Task: estimate the DD-r2SCAN result for Be on a lattice site in c-Si (in its lowest form at each charge) (remark: the spin is unsure).
Answer: lowest principal value of the elastic dipole (positive if it expands the crystal) (charge 0) -6.2 eV, middle principal value of the elastic dipole (positive if it expands the crystal) (charge 0) -6.2 eV and highest principal value of the elastic dipole (positive if it expands the crystal) (charge 0) 1.6 eV

Q: What does harmonic transition-state theory on RPBE//rev-vdW-DF2 give for HCO* dissociation to CH* + O* on Si-terminated PtSi(011) (cell axes ordered b < a < c)?
A: The log10 of the forward rate constant in s⁻¹ (200 °C) is 0.6, the log10 of the forward rate constant in s⁻¹ (300 °C) is 2.9 and the log10 of the forward rate constant in s⁻¹ (400 °C) is 4.5.

Q: What does ωB97M-V//r2SCAN+rVV10 give for benzotriazole adsorbed on amorphous SiO2 with 4.1 F per nm² (coverage 0.69 per nm², intact) (remark: not checked against measurements; one small patch, and a learned potential made the glass; the surface is metastable, as it has a lower form)?
A: The adsorption energy (negative if bound) is -0.89 eV.

Q: What does r2SCAN+rVV10//rev-vdW-DF2 give for the reaction Ru(chd)(CO)3(g) → Ru(s) + C6H6(g) + 3 CO(g) + H2(g) (chd: 1,3-cyclohexadiene) (remark: this method missed its lab check, putting depositions too far uphill)?
A: The electronic reaction energy is 2.89 eV, the reaction free energy with each gas at 1 bar (200 °C) is -0.15 eV, the reaction free energy with each gas at 1 bar (300 °C) is -0.70 eV and the reaction free energy with each gas at 1 bar (400 °C) is -1.25 eV.

Q: What does harmonic transition-state theory on rev-vdW-DF2 give for the SiF2N(CH3)2* ⟶ SiFN(CH3)2* + F* dissociation on the mixed Ru/Si-terminated (110) facet of RuSi (CsCl type) (remark: this method missed its lab check on barriers)?
A: The log10 of the forward rate constant in s⁻¹ (200 °C) is 3.7, the log10 of the forward rate constant in s⁻¹ (300 °C) is 5.6, the log10 of the forward rate constant in s⁻¹ (400 °C) is 6.8 and the log10 of the backward rate constant in s⁻¹ (300 °C, per site at unit coverages) is 11.6.

Task: estimate the ωB97M-V//ωB97X-D3(BJ) result for the gas-phase dissociative ionization e⁻ + TiCp(OH) → TiCp + OH⁺ + 2 e⁻ (remark: not checked against measurements; a ground state's spin is unsure).
Answer: thermochemical threshold energy at 0 K 18.49 eV

Q: What does optB88-vdW//rev-vdW-DF2 give for decomposition of adsorbed COH to adsorbed OH and adsorbed atomic carbon on the Mo(111) surface (remark: not checked against measurements)?
A: The reaction energy (each species adsorbed separately) is -1.27 eV.

Task: estimate the HSE06 result for a B–vacancy defect pair (B_Ge–V_Si) in zinc-blende Si0.5Ge0.5 (an ordered alloy, in its lowest form at each charge) (remark: not checked against measurements).
Answer: transition level above the valence band top at a hydrostatic volume change of -1.5% (+1/0) 0.128 eV, transition level above the valence band top at a hydrostatic volume change of +1.5% (+1/0) 0.198 eV, transition level above the valence band top at +2% biaxial strain in the (001) plane in the most favourable orientation (+1/0) 0.002 eV, transition level above the valence band top at -1% strain under uniaxial stress along [110] in the most favourable orientation (+1/0) 0.022 eV and transition level above the valence band top at +1% strain under uniaxial stress along [110] in the most favourable orientation (+1/0) 0.131 eV

Q: What does LDA give for polar orthorhombic Hf0.5Zr0.5O2 (space group 29) with cation-site Mg at 3.12% and compensating O vacancies on 1.56% of the O sublattice (clamped to the polar phase's (111) plane at +2% biaxial strain, in its own lowest orientation, one quasi-random Zr16Hf15MgO63 cell) (remark: not checked against measurements)?
A: The energy relative to the polar Pca21 film is 0.0 meV per formula unit.

Task: estimate the HSE06 on r2SCAN+rVV10 geometries result for Mg-doped zinc-blende ZnO (25% of cations replaced) (stress-free, one quasi-random Zn36Mg12O48 cell) (remark: not checked against measurements).
Answer: energy relative to the wurtzite phase 30.2 meV per formula unit

Task: estimate the ωB97X-D3(BJ) result for gaseous GeHMe2Cl⁻ (doublet, anion of: chlorodimethylgermane) (remark: the ion is at best metastable).
Answer: Hirshfeld charge on the Ge atom 0.12 e, Hirshfeld charge on the lone H on the central Ge -0.14 e, Hirshfeld charge on each methyl ligand -0.20 e, Hirshfeld charge on the Cl atom -0.57 e, Hirshfeld spin population on the Ge atom 0.61 and Hirshfeld spin population on the lone H on the central Ge 0.11

Q: What does LAK give for a Mo(110)/a-Al2O3/Mo(110) stack with 6.2 additional O atoms per nm² (interface 2) (remark: one small model of the interface; the same calculation in HSE06 failed its lab check on electron barriers)?
A: The hole barrier from the Fermi level to the oxide's VBM is 3.04 eV.

Q: What does rev-vdW-DF2 give for Ni(111) bearing a Cp adlayer (0.85 nm² cell)?
A: The work function (1.2 per nm²) is 4.31 eV, the mean Bader charge per adsorbate (1.2 per nm²) is -0.28 e, the work function (2.4 per nm²) is 3.81 eV, the mean Bader charge per adsorbate (2.4 per nm²) is -0.39 e, the work function (3.5 per nm²) is 3.58 eV and the mean Bader charge per adsorbate (3.5 per nm²) is -0.47 e.

Task: estimate the PBE0-D3(BJ)//ωB97X-D3(BJ) result for the gas-phase dissociative electron attachment e⁻ + SnH2Et2 → SnH2Et + C2H5⁻ (remark: not checked against measurements).
Answer: thermochemical threshold energy at 0 K 3.01 eV

Task: estimate the PBEsol ΔSCF on r2SCAN+rVV10 geometries result for a C atom (in C3H9Si; bonded to 3 H and Si; one of 2 alike) of reacted SiMe3Cl (split into C3H9Si (on Si and Ti) and Cl (on Ti)) on bare (001) surface of C54-TiSi2 (coverage 0.64 per nm²) (remark: not checked against measurements; the thin slab distorts; the surface is metastable, as it has a lower form; other products may be lower).
Answer: core-level C 1s binding-energy shift (relative to C bonded to 3 H and Si in gaseous SiMe3Cl, after adding the adsorbate-free surface's work function) -1.96 eV

Q: What does ωB97M-V//PBE0-D3(BJ) give for the gas-phase reaction CH3CH2OH → CH3CHOH + H (remark: not checked against measurements)?
A: The reaction enthalpy at 298 K is 392.1 kJ/mol.